First-principles data

crystal	symmetry	case	method	remark	largest spin moment on one atom [μB]
(010)-oriented Y<sub>2</sub>CrMnO<sub>6</sub> surface	#14	8.5-Å-thick slab	r²SCAN	not the ground state	3.370